r2SCAN gives Li5AlO4 (P2221) a calculated density of 2.35 g/cc, an energy relative to competing phases of 69 meV atom⁻¹ and a cohesive energy of 4.61 eV atom⁻¹. As measured, Li5AlO4 (phase not stated) has a density of 2.22 g/cm³. r2SCAN gives tetragonal CaCrF4 (I4/mcm) a calculated density of 3.59 g/cc, an energy relative to competing phases of 3 meV atom⁻¹ and a cohesive energy of 5.01 eV atom⁻¹. r2SCAN predicts that orthorhombic ScCoSb (Pnma) has a calculated density of 6.93 g/cc, an energy relative to competing phases of 98 meV atom⁻¹, a cohesive energy of 4.42 eV atom⁻¹ and a density of states at the Fermi level of 0.15 per eV per atom. r2SCAN predicts that cubic K2NaRhF6 (Fm-3m) has a calculated density of 3.66 g/cc, an energy relative to competing phases of -43 meV atom⁻¹ and a cohesive energy of 4.00 eV atom⁻¹. As measured, it has a density of 3.57 g/cm³ (elpasolite, powder). r2SCAN predicts that hexagonal AlVN2 (P63/mmc) has a calculated density of 5.30 g/cc, an energy relative to competing phases of 127 meV atom⁻¹ and a cohesive energy of 5.83 eV atom⁻¹. r2SCAN gives ZrB4 (P4/mbm) a calculated density of 4.77 g/cc, an energy relative to competing phases of 224 meV atom⁻¹, a cohesive energy of 6.50 eV atom⁻¹ and a density of states at the Fermi level of 0.20 per eV per atom. r2SCAN+rVV10 gives monoclinic KLiSi2O5 (P21) a calculated density of 2.63 g/cc, an energy relative to competing phases of -8 meV atom⁻¹ and a cohesive energy of 5.77 eV atom⁻¹. r2SCAN gives rhombohedral YAl3C3 (R3m) a calculated density of 3.88 g/cc, an energy relative to competing phases of 26 meV atom⁻¹ and a cohesive energy of 5.80 eV atom⁻¹. PBE gives cubic LiMgRhPd (F-43m) a calculated density of 6.93 g/cc, a cohesive energy of 3.52 eV atom⁻¹ and a density of states at the Fermi level of 0.50 per eV per atom. PBE gives monoclinic K2HfTe3 (C2/m) a calculated density of 4.91 g/cc and a cohesive energy of 3.55 eV atom⁻¹. r2SCAN predicts that tetragonal Ca2MnFeSn2 (P4/nmm) has a calculated density of 4.84 g/cc, an energy relative to competing phases of 115 meV atom⁻¹, a cohesive energy of 3.50 eV atom⁻¹ and a density of states at the Fermi level of 0.03 per eV per atom. r2SCAN predicts that cubic LiMoGa2 (Fm-3m) (spin-restricted) has a calculated density of 6.88 g/cc, a cohesive energy of 3.16 eV atom⁻¹ and a density of states at the Fermi level of 0.903 per eV per atom. r2SCAN+rVV10 gives tetragonal MnCuP (P42/mmc) a calculated density of 5.79 g/cc, an energy relative to competing phases of 19 meV atom⁻¹ and a cohesive energy of 4.09 eV atom⁻¹. r2SCAN gives orthorhombic BaNi2S3 (Cmcm) a calculated density of 4.76 g/cc, a cohesive energy of 4.43 eV atom⁻¹ and a density of states at the Fermi level of 0.614 per eV per atom. r2SCAN gives Cs2BrCl (R-3m) a calculated density of 3.45 g/cc, an energy relative to competing phases of 7 meV atom⁻¹ and a cohesive energy of 3.13 eV atom⁻¹. r2SCAN predicts that tetragonal CaO6 (I-42d) has a calculated density of 2.15 g/cc, an energy relative to competing phases of 203 meV atom⁻¹ and a cohesive energy of 3.47 eV atom⁻¹. r2SCAN predicts that tetragonal MnFePt2 (I4/mmm) has a calculated density of 14.35 g/cc, an energy relative to competing phases of 39 meV atom⁻¹, a cohesive energy of 5.33 eV atom⁻¹ and a density of states at the Fermi level of 0.38 per eV per atom. r2SCAN predicts that monoclinic BiFeO3 (C2/c) has a calculated density of 6.59 g/cc, an energy relative to competing phases of 24 meV atom⁻¹ and a cohesive energy of 4.56 eV atom⁻¹. Experimentally, BiFeO3 (R3c) has a density of 8.39 g/cm³ (polycrystal, X-ray). r2SCAN+rVV10 predicts that MgO (Fm-3m) has a calculated density of 3.63 g/cc, an energy relative to competing phases of -1578 meV atom⁻¹ and a cohesive energy of 5.36 eV atom⁻¹. Experimentally, MgO (Fm-3m) has a density of 3.56 g/cm³ (periclase, listed as specific gravity) and a cohesive energy of 239 kcal/mol (six-coordinate structure). r2SCAN gives Rb2IrF6 (P-3m1) a calculated density of 5.42 g/cc, an energy relative to competing phases of -96 meV atom⁻¹ and a cohesive energy of 3.98 eV atom⁻¹. r2SCAN gives cubic Mn2Co3NiGe2 (Pn-3m) a calculated density of 8.67 g/cc, an energy relative to competing phases of -15 meV atom⁻¹, a cohesive energy of 4.43 eV atom⁻¹ and a density of states at the Fermi level of 0.17 per eV per atom. r2SCAN gives orthorhombic TiCuAl (Cmcm) (spin-restricted) a calculated density of 5.34 g/cc, a cohesive energy of 4.40 eV atom⁻¹ and a density of states at the Fermi level of 1.28 per eV per atom. r2SCAN+U+rVV10 predicts that MoCl2 (P-1) has a calculated density of 3.67 g/cc and an energy relative to competing phases of 181 meV atom⁻¹. Measurements on MoCl2 (Cmce) find a density of 3.714 g/cm³ (given as specific gravity). r2SCAN+rVV10 gives tetragonal Sr2NbMoO6 (I4/m) a calculated density of 5.94 g/cc, an energy relative to competing phases of 2 meV atom⁻¹ and a cohesive energy of 6.35 eV atom⁻¹.